NiSi2 (space group Fm-3m), +0.75% biaxial strain in the (110) plane by HSE06 hybrid DFT -> lowest optical phonon at the zone centre (negative if imaginary) 299.6 cm⁻¹
Sr2LaTaO6 (space group R-3) by r2SCAN-L (remark: doubtful) -> hole mass (harmonic mean over directions) 3.327 m_e